FePd₃ (#139)
functional: PBEsol
K_MCA (> 0 for an easy axis): -0.927 MJ/m³
atomic orbital magnetic moment (most magnetic element): 0.077 μ_B
Poisson's ratio (Voigt–Reuss–Hill average): 0.337
speed of sound (longitudinal, polycrystalline): 5.157 km s⁻¹
vt (polycrystal): 2.559 km s⁻¹
ΘD (elastic): 355.1 K

CdFe₂Ti (#123)
functional: PBEsol
remark: doubtful
K_MCA (> 0 for an easy axis): 1.445 MJ/m³
atomic orbital magnetic moment (most magnetic element): 0.069 μ_B
Poisson's ratio (Voigt–Reuss–Hill average): 0.307
speed of sound (longitudinal, polycrystalline): 5.551 km s⁻¹
vt (polycrystal): 2.931 km s⁻¹
ΘD (elastic): 409.4 K

MnFeCoNi (I-4m2)
functional: PBEsol
K_MCA (> 0 for an easy axis): 0.452 MJ/m³
atomic orbital magnetic moment (most magnetic element): 0.044 μ_B
Poisson's ratio (Voigt–Reuss–Hill average): 0.267
speed of sound (longitudinal, polycrystalline): 6.752 km s⁻¹
vt (polycrystal): 3.809 km s⁻¹
ΘD (elastic): 578.9 K
expt.: MnFeCoNi (Fm-3m): Poisson's ratio 0.22 (polycrystal)

Co₅Fe₃ (#65)
functional: LDA
K_MCA (> 0 for an easy axis): 0.066 MJ/m³
atomic orbital magnetic moment (most magnetic element): 0.055 μ_B
Poisson's ratio (Voigt–Reuss–Hill average): 0.359
speed of sound (longitudinal, polycrystalline): 6.265 km s⁻¹
vt (polycrystal): 2.936 km s⁻¹
ΘD (elastic): 450.2 K

FeGeMn (#59)
functional: LDA
K_MCA (> 0 for an easy axis): -0.627 MJ/m³
atomic orbital magnetic moment (most magnetic element): 0.034 μ_B
Poisson's ratio (Voigt–Reuss–Hill average): 0.340
speed of sound (longitudinal, polycrystalline): 5.422 km s⁻¹
vt (polycrystal): 2.668 km s⁻¹
ΘD (elastic): 388.8 K

AgCu₂Fe (#119)
functional: LDA
K_MCA (> 0 for an easy axis): 2.022 MJ/m³
atomic orbital magnetic moment (most magnetic element): 0.082 μ_B
Poisson's ratio (Voigt–Reuss–Hill average): 0.365
speed of sound (longitudinal, polycrystalline): 4.963 km s⁻¹
vt (polycrystal): 2.287 km s⁻¹
ΘD (elastic): 332.1 K

Al₂GaMn (#139)
functional: LDA
K_MCA (> 0 for an easy axis): 0.253 MJ/m³
atomic orbital magnetic moment (most magnetic element): 0.009 μ_B
Poisson's ratio (Voigt–Reuss–Hill average): 0.257
speed of sound (longitudinal, polycrystalline): 6.517 km s⁻¹
vt (polycrystal): 3.728 km s⁻¹
ΘD (elastic): 521.2 K

Co₂MnNi (#119)
functional: LDA
K_MCA (> 0 for an easy axis): -0.105 MJ/m³
atomic orbital magnetic moment (most magnetic element): 0.026 μ_B
Poisson's ratio (Voigt–Reuss–Hill average): 0.266
speed of sound (longitudinal, polycrystalline): 6.925 km s⁻¹
vt (polycrystal): 3.909 km s⁻¹
ΘD (elastic): 602.4 K

NbRu2Fe (P4/mmm)
functional: PBEsol
K_MCA (> 0 for an easy axis): -0.764 MJ/m³
atomic orbital magnetic moment (most magnetic element): 0.067 μ_B
Poisson's ratio (Voigt–Reuss–Hill average): 0.328
speed of sound (longitudinal, polycrystalline): 6.002 km s⁻¹
vt (polycrystal): 3.037 km s⁻¹
ΘD (elastic): 419.0 K

CoFe₂Ge (#123)
functional: rVV10
K_MCA (> 0 for an easy axis): 0.262 MJ/m³
atomic orbital magnetic moment (most magnetic element): 0.051 μ_B
Poisson's ratio (Voigt–Reuss–Hill average): 0.400

Fe₂ReSi₃ (#65)
functional: LDA
K_MCA (> 0 for an easy axis): -3.623 MJ/m³
atomic orbital magnetic moment (most magnetic element): 0.033 μ_B
Poisson's ratio (Voigt–Reuss–Hill average): 0.289
speed of sound (longitudinal, polycrystalline): 6.594 km s⁻¹
vt (polycrystal): 3.593 km s⁻¹
ΘD (elastic): 499.0 K

CoNiAl (I4mm)
functional: PBEsol
K_MCA (> 0 for an easy axis): -1.112 MJ/m³
atomic orbital magnetic moment (most magnetic element): 0.028 μ_B
Poisson's ratio (Voigt–Reuss–Hill average): 0.343
speed of sound (longitudinal, polycrystalline): 6.162 km s⁻¹
vt (polycrystal): 3.010 km s⁻¹
ΘD (elastic): 450.6 K

CrCu₃ (#139)
functional: LDA
K_MCA (> 0 for an easy axis): -0.153 MJ/m³
atomic orbital magnetic moment (most magnetic element): -0.012 μ_B
Poisson's ratio (Voigt–Reuss–Hill average): 0.311
speed of sound (longitudinal, polycrystalline): 5.555 km s⁻¹
vt (polycrystal): 2.911 km s⁻¹
ΘD (elastic): 429.9 K